zinc-blende SiGe in F-43m, interstitial H next to interstitial O, an ordered alloy, charge 0, spin 1/2, about Cs symmetry, nucleus: Ge with 4 Si at 2.40 Å, 3.85 Å from the atom with the most spin by DFT-HSE06 (remark: this charge is never the stable one; the isotropic part lacks core polarization) -> ⁷³Ge principal hyperfine coupling constant of smallest magnitude -18.6 MHz, ⁷³Ge hyperfine principal value A_2 (ordered by magnitude) -19.3 MHz, principal ⁷³Ge HFCC of greatest magnitude -26.5 MHz